DFT results

DFT-LDA run on intermetallic Co3Ni (Pm-3m), at 6 GPa (remark: without LO-TO splitting) finished: highest zone-center phonon = 287 cm-1
HSE06 hybrid DFT run on pyrite-type TiO2 (Pa-3) finished: computed band gap = 2.93 eV [experimental value: TiO2 (anatase, I41/amd): band gap 3.23 eV]
rVV10 run on Ca4I5Cl3 (Cm) finished: bulk modulus = 16 GPa
r2SCAN meta-GGA run on B4CO4 (I-4) finished: electron effective mass = 0.54 m_e
r2SCAN meta-GGA run on NaBiF4 (I41/amd) finished: mean electronic relative permittivity = 2.683, long-wavelength refractive index (mean over directions) = 1.638, birefringence (extraordinary less ordinary index) = 0.073
DD-r2SCANH run on In2GaN3 (indium gallium nitride) (P-3m1) finished: computed smallest direct gap = 1.692 eV
PET-MAD-S 1.6 (machine-learned potential) run on Ca2FeCo3Si2P2 (C2), -2.4% biaxial strain in the (001) plane finished: energy relative to the unstrained cell = 14.56 meV/atom, mean in-plane stress, positive in tension = -7.189 GPa
optB88-vdW run on CdSbP (P3m1) finished: elastic constant C33 = 55.16 GPa, elastic constant C44 = 19.24 GPa, Poisson's ratio (Hill average) = 0.294, longitudinal speed of sound in a polycrystal = 3.271 km/s, transverse speed of sound in a polycrystal = 1.768 km/s, elastic Debye temperature = 201.1 K